bare β-Si3N4(10-10), etch step CH2F2(g) → CH2F (on 1 N) + F (on 1 Si), with the surface's N-Si parted (CH2F2 breaking its C-F bond), 1.32 nm² cell; r2SCAN+rVV10 (remark: charges from the smooth valence density); net atomic charge of the reacting N in the TS from Bader analysis -2.31 e; net atomic charge of the reacting Si in the TS from Bader analysis 3.13 e; net atomic charge of the reacting C in the TS from Bader analysis 0.79 e; net atomic charge of the reacting F in the TS from Bader analysis -0.74 e
otherwise clean GaN(10-10) surface, reaction SiH3* → SiH2* + H* (decomposition of an adsorbed fragment; the group's H moves to a surface Ga atom that is three or more bonds from its site, and its Si atom bonds to a surface N atom that is two bonds from its site) at two bonded surface atoms (Ga-H and N-SiH3), lateral cell area of 1.32 nm²; r2SCAN+rVV10; QTAIM (Bader) charge of the reacting N atom at the transition state -1.67 e; QTAIM (Bader) charge of the reacting Ga atom at the transition state 1.57 e; QTAIM (Bader) charge of the reacting Si atom at the transition state 2.81 e; QTAIM (Bader) charge of the reacting H atom at the transition state -0.56 e
bare Co(0001), reaction NMe2* → NMe* + CH3* (ligand's decomposition on a metal; following HNMe2 → NMe2* + H), 0.84 nm² cell; r2SCAN+rVV10; QTAIM (Bader) charge of the reacting N atom at the transition state -1.05 e; QTAIM (Bader) charge of the reacting C atom at the transition state -0.09 e